Computed values

PBEsol ΔSCF on r2SCAN+rVV10 geometries run on (2×2)-O_hcp/Ru(0001) at θ_O = 0.25, surface Ru atom (bonded to O and 9 Ru, and to Cl of the adsorbate; 1.1 Å below the adsorbate-free surface's top heavy atom; one of 4 alike) beside reacted SiCl4 (split into Cl2Si (on O and Ru) and 2 × Cl (on Ru)), coverage 0.99 per nm² (remark: its lab check passed, but had no case like this; other products may be lower) finished: Ru 3d5/2 XPS peak position on a Fermi-referenced binding-energy scale calibrated with one measured line = 280.11 eV, Ru 3d5/2 CLS relative to the substrate component = 0.12 eV